mBEEF run on In5Y4Se3 (C2/m, No. 12) (remark: doubtful: it includes the strain energy of another functional's geometry) finished: energy relative to the composition-weighted average of In3Se and Y3Se in their R-3m forms = -481.1 meV/atom